amorphous AsSeS (atomic ratio As:Se:S = 34:32:34); DFT (r2SCAN) (remark: a learned potential made the glass); static relative permittivity ε_r: 10.355
amorphous Sb17Te47Se36; r2SCAN+rVV10 (remark: a learned potential made the glass); ρ: 5.46 g/cm^3
amorphous Hf–Lu–Si–O–N (20.3 at.% Hf, 15.8 at.% Lu, 4.5 at.% Si, 31.5 at.% O and 27.9 at.% N); r2SCAN+rVV10 (remark: a learned potential made the glass; this method failed its lab check; its conductivities tend to be low); Allen–Feldman κ at 100 K: 0.363 W m⁻¹ K⁻¹; Allen–Feldman κ at 150 K: 0.480 W m⁻¹ K⁻¹; Allen–Feldman κ at 200 K: 0.571 W m⁻¹ K⁻¹; Allen–Feldman κ at 250 K: 0.638 W m⁻¹ K⁻¹; Allen–Feldman κ at 400 K: 0.750 W m⁻¹ K⁻¹; Allen–Feldman κ at 500 K: 0.785 W m⁻¹ K⁻¹
amorphous Ti39Nb25Ge18La18 oxide; r2SCAN with HSE06's shift (remark: a learned potential made the glass); theoretical Tauc gap: 4.356 eV; n(633 nm): 2.145